With DFT (r2SCAN), we obtain for the point defect Li(Al) in InAl7N8 (space group Cm, #8) (an ordered alloy, on the 2a site with 4 N neighbours at a mean 1.91 Å) (remark: this charge state isn't settled) a minimum Li–N interatomic distance in charge state -1 of 2.00 Å and a magnitude of the Li displacement from its lattice site for defect charge -1 of 0.20 Å. Calculations on the point defect Li(Al) in Al7BN8 (space group Cm, #8) (an ordered alloy, on the 4b site with 4 N neighbours at a mean 1.90 Å) with hybrid DFT (HSE06) (remark: this charge state isn't settled) yield a minimum Li–N interatomic distance in charge state +2 of 1.82 Å, a magnitude of the Li displacement from its lattice site for defect charge +2 of 0.31 Å, a minimum Li–N interatomic distance in charge state +1 of 1.85 Å, a magnitude of the Li displacement from its lattice site for defect charge +1 of 0.25 Å, a minimum Li–N interatomic distance in charge state -2 of 1.94 Å and a magnitude of the Li displacement from its lattice site for defect charge -2 of 0.09 Å. Calculations on Li on Al's site in ScAl7N8 (space group Cm) (an ordered alloy, on the 2a site with 4 N neighbours at a mean 1.91 Å) with hybrid DFT (HSE06) (remark: this charge state isn't settled) yield a minimum Li–N interatomic distance in charge state +3 of 1.87 Å, a magnitude of the Li displacement from its lattice site for defect charge +3 of 0.80 Å, a minimum Li–N interatomic distance in charge state +2 of 1.90 Å, a magnitude of the Li displacement from its lattice site for defect charge +2 of 0.69 Å, a minimum Li–N interatomic distance in charge state +1 of 1.93 Å and a magnitude of the Li displacement from its lattice site for defect charge +1 of 0.48 Å.